Simulation summary

The etch step (*Ge)2(*GeF)GeF → (*Ge)2GeF2 + *Ge (F moving from its neighbour; once the site has reacted with 1 F2) on bare Ge(100), with buckled dimers (p(2×2)) (1.28 nm² cell) was studied in r²SCAN+rVV10, where its new Ge–F bond length in the product equals 1.74 Å.
Within r²SCAN+rVV10, the etch step (*Ge)SiF3 + F2(g) → *GeF + SiF4(g) (F2 breaking the last Si-Ge back bond; once the site has reacted with 2 F2) on Si0.5Ge0.5(100)-(2×1) surface, each dimer atom capped by one F (Si site with initial d(Si–F) = 1.56, 1.59, 1.59 Å and d(Si–Ge) = 2.36 Å, 1.22 nm² supercell) (remark: one random arrangement of the alloy) is found to have a new Ge–F bond length in the product of 1.78 Å.